DFT results

* c-zirconium oxide, at 6 gigapascals: GGA-PBE hole mass (harmonic mean over directions) 0.707 m_e
* trigonal InAlSb<sub>2</sub> in P3m1: TASK hole mass (harmonic mean over directions) 0.192 m_e